Simulation summary

hydroxylated α-Al$_2$O$_3$(0001) with 15.3 bridging OH/nm², reaction O-AlMe(OiPr)* → O-AlHMe* + Me2C=O (β-hydride elimination; following O-H* + AlMe2(OiPr) → O-AlMe(OiPr)* + CH4; the grafted Al is bonded to one O and one OH of the surface), 1.37 nm² supercell | ωB97M-V//r2SCAN+rVV10 (remark: not checked against measurements) | reaction energy (to the separated products) 2.53 eV | reaction energy (to the adsorbed products, before desorption) 1.85 eV | desorption energy of the gaseous product 0.68 eV
HfZrO4 (Pc), vacancy of O next to a vacancy of Zr, polar orthorhombic phase, Hf and Zr in alternate (001) planes, charge -1, spin 1/2, on the O site with 1 Hf and 2 Zr at a mean 2.11 Å, about C1 symmetry, nucleus: Zr with 7 O at 2.07 to 2.27 Å, 3.79 Å from the atom with the most spin | PBEsol on HSE06 geometries (remark: this charge is never the stable one; the isotropic part lacks core polarization) | axial ⁹¹Zr hyperfine coupling b (A∥ = a + 2b) -1.48 MHz
Zr-doped Sr$_2$TiO$_4$ (Ruddlesden-Popper phase, 1 Ti replaced per 4 formula units), SG P4/m, stress = 0, ideal RP axes a ≤ b | DFT (PBEsol) (remark: the same calculation in r2SCAN+rVV10 missed its lab check) | soft-mode frequency along a 61 cm-1 | soft-mode frequency along b 61 cm-1 | soft-mode frequency along c 213 cm-1 | soft-mode share of the ionic permittivity along a 0.27 | soft-mode share of the ionic permittivity along b 0.27 | soft-mode share of the ionic permittivity along c 0.27
zinc blende GeSi (F-43m), Ca incorporated on the Si sublattice, ordered approximant, charge state q = -2, with Ca off-centering, 1 x 10^20 defects per cm³, RTA solution at T = 300 K, electron–phonon scattering not included | HSE06 (partly with r2SCAN force constants) + T-matrix and Boltzmann transport (remark: the same calculation in r2SCAN missed its lab check on dopants that give free carriers; from a small supercell, whose images affect the defect strongly; the real, disordered material conducts heat much less well) | phonon frequency (below which 50% of the heat is carried) 1.2 THz | phonon mean free path (below which 50% of the heat is carried) 970 nm
(100) HfF$_4$, reaction Hf(OCH3)* + F* + CH3OH(g) → Hf(OCH3)2* + HF(g) at a top Hf atom (originally bonded to 6 F), 1.52 nm² supercell | r2SCAN+rVV10 (remark: not checked against measurements; a state may be metastable) | reaction energy of the ligand's uptake 0.24 eV
Cu$_2$O(100) model of the Cu native oxide, with 5.6 bridging OH sites per nm², trimethylaluminium adsorbed, surface cell area 1.43 nm² | r2SCAN+rVV10 | change in the cell's dipole moment on adsorption (positive if its positive end points outward) -0.35 e Å | zero-point correction to the adsorption energy 0.05 eV | harmonic entropy of adsorption (250 °C, 1 bar) -186 J/(mol K)
antipolar orthorhombic (Pbca) Hf0.5Zr0.5O2 with Gd on 12.5% of the cation sites and Ta on 12.5% of the cation sites, stress-free, one quasi-random Hf12Zr12Gd4Ta4O64 cell | r2SCAN+rVV10 | mean Bader charge of Gd 2.20 e | mean Bader charge of Hf 2.73 e | mean Bader charge of Zr 2.69 e | mean Bader charge of Ta 3.03 e | mean Bader charge of O -1.34 e
GaAs (F-43m), Sc on Ga's site at the extrinsic stacking fault on (111), charge 0 | r2SCAN (VASP) | Bader charge of Sc (on the site nearest the fault plane) 1.6 e | shortest Sc-As distance (on the site nearest the fault plane) 2.595 Å | displacement of Sc off its site (on the site nearest the fault plane) 0.07 Å | Bader charge of Sc (far from the fault) 1.6 e | shortest Sc-As distance (far from the fault) 2.593 Å | displacement of Sc off its site (far from the fault) 0.00 Å
dissociation of SbO$_2$(OH)⁺ into SbO$_2$⁺ and OH in the gas phase | ωB97M-V//ωB97X-D3(BJ) (remark: not checked against measurements; unsure, as CCSD(T) disagrees; a ground state's spin is unsure) | dissociation energy at 0 K 1.89 eV
gaseous PMe2(NEtMe) | PBE0-D3(BJ) | P-C distance (centre to ligand) 1.835 Å | P-N distance (centre to ligand) 1.701 Å | intrinsic atomic orbital charge on the central P 0.70 e | Bader charge on the central P 1.77 e
ZrO$_2$ in the tetragonal P42/nmc phase with 12.5% cerium substitution on the cation sublattice, in-plane cell vectors of the polar phase's (111) plane scaled by +2% biaxial strain, own orientation of lowest energy, one special quasi-random Zr$_{28}$Ce$_4$O$_{64}$ cell | DFT-LDA (remark: not checked against measurements) | shortest edge of the pseudocubic cell 5.111 Å | middle edge of the pseudocubic cell 5.117 Å | longest edge of the pseudocubic cell 5.205 Å
gaseous Se(NEt2)2 | PBE0-D3(BJ) | dipole moment 1.37 D | HOMO energy -6.14 eV | calculated HOMO-LUMO gap 5.91 eV | zero-point energy 731.3 kJ/mol | standard entropy at 298 K 510 J/(mol K) | harmonic wavenumber of the strongest infrared band 3130 cm-1
first intermediate in the aqueous cleavage of the Si-O bond of Si(OSiH3)F2-OSiH3 (a cluster model of SiO2) by water (helped by H3PO4), 3 further explicit waters, etchant at 1 mol/L, associative path; at this point: adduct | B3LYP-D4/C-PCM | Si-O distance (bond to the leaving group) 1.658 Å
AlOF (amorphous), reaction Al* + 3 F* + PMe3(g) → Al vacancy + AlF3(PMe3)(g) at a top Al atom (originally bonded to 4 F and 2 O), with surface reconstruction, 1.39 nm² surface cell | HSE06-D3(BJ)//r2SCAN+rVV10 (remark: not checked against measurements; one site of one small amorphous model) | overall reaction energy per atom removed 3.61 eV
amorphous 1:1:2 indium-gallium-zinc oxide, O atom (bonded to 3 In and 1 Zn; 1.96 Å from the defect) at an O vacancy (charge +2; the missing O was bonded to 3 In and 1 Zn; nearest metals In at 2.1 Å, In at 2.2 Å, Zn at 2.4 Å, In at 2.8 Å and Zn at 3.5 Å) | r2SCAN meta-GGA (remark: not checked against measurements; a learned potential made the glass; includes a lasting rearrangement of the glass; without the cell's charged background, about 0.2 eV higher per unit of positive charge; with the core hole its sign may differ) | initial-state O 1s binding-energy shift (relative to its element's mean in the defect-free film) 0.23 eV | initial-state O 1s binding-energy shift (relative to the same atom without the defect) 0.43 eV
clean (110) surface of tungsten, reaction AlEt3 → AlEt2* + Et* (AlEt3 = triethylaluminium), surface cell area 1.13 nm² | rev-vdW-DF2//r2SCAN+rVV10 (remark: r2SCAN+rVV10 missed its lab check on barriers; a lower path may exist; a lower, reacted state exists; the saddle may be that of another motion) | activation barrier (from the adsorbed state) -0.01 eV